According to vdW-DF3-opt1, AuRhIn2 [P4/mmm] has a density of states within about 0.2 eV of the Fermi level of 0.459 states/eV per atom and a mean Fermi velocity of 6.632 10⁵ m/s.
At the r2SCAN+rVV10 level, Ba2CoSn [R3m] shows a density of states within about 0.2 eV of the Fermi level of 0.353 states/eV per atom, a mean Fermi velocity of 2.511 10⁵ m/s, a spin polarisation near the Fermi level of 14.99 % and a largest spin moment on one atom of 1.886 μB.
According to DFT (r2SCAN), ZnNbF6 [P312] (biaxially strained by +2.4% in the (0001) plane, cell otherwise fixed) has a density of states within about 0.2 eV of the Fermi level of 1.694 states/eV per atom, an energy relative to the unstrained cell of 4.982 meV/atom and a mean in-plane stress, positive in tension of 2.144 GPa.
At the r2SCAN+rVV10+SOC level, W3Ti [Pmm2] (on the lattice of W3Mo) (remark: doubtful) shows a density of states within about 0.2 eV of the Fermi level of 0.809 states/eV per atom.
According to r2SCAN+SOC, TaCu6Al [P4/mmm] (constrained to the TaPd6Al lattice) has a density of states within about 0.2 eV of the Fermi level of 0.631 states/eV per atom.
According to r2SCAN+rVV10, VRuCoSi3 [R3m] (+2% biaxial strain in the (0001) plane) has a density of states within about 0.2 eV of the Fermi level of 0.826 states/eV per atom and a mean in-plane stress, positive in tension of 5.397 GPa.
At the WC level, Ti2CuC [P63/mmc] shows a density of states within about 0.2 eV of the Fermi level of 0.970 states/eV per atom.
At the DFT (r2SCAN) level, Pt8Cu [I4/mmm] shows a density of states within about 0.2 eV of the Fermi level of 1.137 states/eV per atom.
At the PBEsol+SOC level, ScLa2Ga3 [P4/mmm] shows a density of states within about 0.2 eV of the Fermi level of 0.600 states/eV per atom.
At the PBEsol+SOC level, BaIrCuZn [R3m] shows a density of states within about 0.2 eV of the Fermi level of 0.493 states/eV per atom.
According to r2SCAN+D3(BJ), WTiMoS6 [P3m1] has a density of states within about 0.2 eV of the Fermi level of 0.184 states/eV per atom.
According to DFT (LDA), SrNiCu2 [R-3m] has a density of states within about 0.2 eV of the Fermi level of 0.498 states/eV per atom and a mean Fermi velocity of 4.922 10⁵ m/s.
According to r2SCAN+SOC, LaPtSi [I41md] (-1.5% biaxial strain in the (001) plane, other dimensions held) has a density of states within about 0.2 eV of the Fermi level of 0.570 states/eV per atom, an energy relative to the unstrained cell of 7.856 meV/atom and a mean in-plane stress, positive in tension of -3.921 GPa.
According to DFT-PBEsol, PdZn2 [Fm-3m] (on the lattice of PdAl2) has a density of states within about 0.2 eV of the Fermi level of 0.313 states/eV per atom and a mean Fermi velocity of 10.84 10⁵ m/s.
According to HSEsol, La4RuZn [Cmmm] has a density of states within about 0.2 eV of the Fermi level of 1.199 states/eV per atom.
At the DFT (LDA) level, VRu2Zn [Fm-3m] (under 10 GPa pressure) shows a density of states within about 0.2 eV of the Fermi level of 0.898 states/eV per atom and a mean Fermi velocity of 3.326 10⁵ m/s.
At the TM level, Au2CuSbSe4 [I-42m] (at 1.5 GPa) shows a density of states within about 0.2 eV of the Fermi level of 0.438 states/eV per atom.
According to WC, TaNb2CN2 [Cm] has a density of states within about 0.2 eV of the Fermi level of 0.461 states/eV per atom.
According to hybrid DFT (HSE06), HfPdZn2 [F-43m] has a density of states within about 0.2 eV of the Fermi level of 0.303 states/eV per atom, a mean Fermi velocity of 6.181 10⁵ m/s, a shear modulus (Hill average) of 31.69 GPa, a Young's modulus (Hill average) of 88.02 GPa, an elastic constant C11 of 145.9 GPa and an elastic constant C12 of 124.6 GPa.
According to DFT (r2SCAN), LaPtGe2Si [I4mm] has a density of states within about 0.2 eV of the Fermi level of 0.249 states/eV per atom.
According to AM05, CoN [F-43m] (at 12 GPa) has a density of states within about 0.2 eV of the Fermi level of 0.673 states/eV per atom and a mean Fermi velocity of 5.235 10⁵ m/s.
According to HISS+SOC, ZnLa2 [C2/c] (constrained to the MgLa2 lattice) has a density of states within about 0.2 eV of the Fermi level of 0.902 states/eV per atom.
According to hybrid DFT (HSE06), GeSiCSn [R3m] has a density of states within about 0.2 eV of the Fermi level of 0.012 states/eV per atom.
At the DFT-PBEsol level, ScHf5 [P-62m] shows a density of states within about 0.2 eV of the Fermi level of 0.662 states/eV per atom.